r2SCAN gives IrMoP [Pnma] an average Bader volume of Mo of 13.3 Å³, an average Bader volume of Ir of 16.2 Å³ and an average Bader volume of P of 12.0 Å³.
r2SCAN predicts that Pt$_{6}$CrSc [P4/mmm] has an average Bader volume of Sc of 9.0 Å³, an average Bader volume of Cr of 9.6 Å³ and an average Bader volume of Pt of 17.3 Å³.
r2SCAN+U gives UInLiBr$_{6}$ [P$\bar{3}$1c] an average Bader volume of Li of 4.1 Å³, an average Bader volume of In of 32.5 Å³, an average Bader volume of U of 20.4 Å³ and an average Bader volume of Br of 41.7 Å³.
r2SCAN predicts that ScFeCo2Sb2 [Pmn21] has an average Bader volume of Sc of 10.9 Å³, an average Bader volume of Fe of 13.1 Å³, an average Bader volume of Co of 15.0 Å³ and an average Bader volume of Sb of 24.8 Å³.
r2SCAN+rVV10 gives BiSr$_{4}$At$_{5}$ [C2/m] an average Bader volume of Sr of 21.5 Å³, an average Bader volume of Bi of 59.2 Å³ and an average Bader volume of At of 61.7 Å³.
r2SCAN+U gives helvine (Mn$_{4}$Be$_{3}$Si$_{3}$O$_{12}$S) an average Bader volume of Be of 1.4 Å³, an average Bader volume of Mn of 12.8 Å³, an average Bader volume of Si of 2.8 Å³, an average Bader volume of O of 15.6 Å³ and an average Bader volume of S of 34.4 Å³.
r2SCAN gives rhombohedral praseodymium aluminate an average Bader volume of Pr of 15.6 Å³, an average Bader volume of Al of 3.1 Å³ and an average Bader volume of O of 11.7 Å³.
r2SCAN predicts that Sn$_{3}$RhCa$_{3}$ [C2/m] has an average Bader volume of Ca of 15.4 Å³, an average Bader volume of Rh of 28.0 Å³ and an average Bader volume of Sn of 37.7 Å³.
r2SCAN+U predicts that Na2YPuO6 [R3] has an average Bader volume of Na of 8.7 Å³, an average Bader volume of Y of 12.5 Å³, an average Bader volume of Pu of 13.0 Å³ and an average Bader volume of O of 15.8 Å³.
r2SCAN+rVV10 predicts that Bi$_{4}$Ba$_{3}$Li$_{4}$ [Immm] has an average Bader volume of Li of 4.4 Å³, an average Bader volume of Ba of 29.9 Å³ and an average Bader volume of Bi of 56.0 Å³.
r2SCAN gives Co$_{2}$MgLa$_{5}$ [Immm] an average Bader volume of La of 29.5 Å³, an average Bader volume of Mg of 35.2 Å³ and an average Bader volume of Co of 25.0 Å³.
r2SCAN+rVV10 predicts that GaH$_{2}$P$_{3}$O$_{10}$·2H$_{2}$O [P2/c] has an average Bader volume of Ga of 6.5 Å³, an average Bader volume of H of 1.8 Å³, an average Bader volume of P of 2.8 Å³ and an average Bader volume of O of 16.3 Å³.
r2SCAN+U predicts that CrCoCuO$_{4}$ [P4$_{1}$22] has an average Bader volume of Cu of 7.8 Å³, an average Bader volume of Co of 10.9 Å³, an average Bader volume of Cr of 7.4 Å³ and an average Bader volume of O of 11.4 Å³.
r2SCAN gives ordered Ba$_{0.25}$Ca$_{0.75}$F$_{2}$ [Pm$\bar{3}$m] an average Bader volume of Ba of 22.1 Å³, an average Bader volume of Ca of 11.9 Å³ and an average Bader volume of F of 15.1 Å³.
r2SCAN+rVV10 gives C$_{12}$H$_{12}$Br$_{4}$O$_{2}$ [C2/c] an average Bader volume of C of 8.8 Å³, an average Bader volume of H of 6.5 Å³, an average Bader volume of O of 13.3 Å³ and an average Bader volume of Br of 35.3 Å³.
r2SCAN+rVV10 gives (NH4)2MgF4 [P21/c] an average Bader volume of N of 14.7 Å³, an average Bader volume of H of 2.3 Å³, an average Bader volume of Mg of 4.5 Å³ and an average Bader volume of F of 14.4 Å³.